First-principles data

Sc₂Co₃Sn₂ [R3m, no. 160] by BEEF-vdW (remark: doubtful: it includes the strain energy of another functional's geometry) => heat of formation -0.4 eV per atom
TiCrAl₆ [P4/mmm, no. 123] by DFT-LDA (remark: doubtful) => heat of formation -0.3 eV per atom
CdAlBr₅ [Immm, no. 71] by optB88-vdW => heat of formation -1.1 eV per atom
Mo4Co3Ir [Pmm2] by DFT (PBEsol) => heat of formation -0.1 eV per atom